formula  space group  system  method  remark  result
HfZr3O8  Amm2  -2% biaxial strain in the (001) plane  DFT (PBEsol)  -  hole conductivity effective mass (directional harmonic mean) 1.144 m₀; elastic strain energy 16.67 meV atom⁻¹; ⟨σ∥⟩ (tension positive) -12.19 GPa
PbSnO₂  -  nanosheet, isotropic in-plane strain of +3.2%  DFT (PBE)  doubtful  hole conductivity effective mass (directional harmonic mean) 3.731 m₀; elastic strain energy 13.38 meV atom⁻¹
Y₃Sc₂InN₆  Pm, #6  applied [100]–[010] shear of +3.6%  DFT (PBE)  -  hole conductivity effective mass (directional harmonic mean) 0.440 m₀
Hf₂N₂O  Cmc2₁, #36  -  DFT (PBEsol)  doubtful  hole conductivity effective mass (directional harmonic mean) 1.903 m₀
AlTaCl8  P2  -  DFT-LDA  -  hole conductivity effective mass (directional harmonic mean) 2.748 m₀
Pb₂TiSnO₆  P4/mmm, #123  at a pressure of 9 GPa  DFT (PBE)  -  hole conductivity effective mass (directional harmonic mean) 0.476 m₀
PtSn₂S₆  P3̄m1, #164  -  PBE+D3(BJ)  -  hole conductivity effective mass (directional harmonic mean) 1.644 m₀
Hf₂TiGeO₈  P2, #3  -  r2SCAN meta-GGA  doubtful  hole conductivity effective mass (directional harmonic mean) 2.985 m₀
BaSnO₂  Cmc2₁, #36  -  DFT-LDA  -  hole conductivity effective mass (directional harmonic mean) 0.665 m₀
Ga₂Al₂PAs₃  P4̄m2, #115  ε_biax = +1% in the (001) plane  optB88-vdW  -  hole conductivity effective mass (directional harmonic mean) 0.220 m₀
Zn₂ScAl₃O₈  R3̄m, #166  -  DFT (PBEsol)  -  hole conductivity effective mass (directional harmonic mean) 1.314 m₀
ordered Mg₀.₁₂₅Zn₀.₈₇₅O  Pm, #6  [001] axis strained by -1.5%, remaining dimensions unchanged  DFT (PBEsol)  -  hole conductivity effective mass (directional harmonic mean) 0.521 m₀